Computed values

## NH₃* on Ru(10-15) at an acac precoverage of 1.8 nm⁻², 1.69 nm² cell, acac: acetylacetonate
r2SCAN+rVV10//rev-vdW-DF2 results
remark: the same calculation in rev-vdW-DF2 missed its lab check on clean surfaces; the clean surface's cell may differ in width
ΔE_ads relative to the clean surface (positive = weaker adsorption): -0.35 eV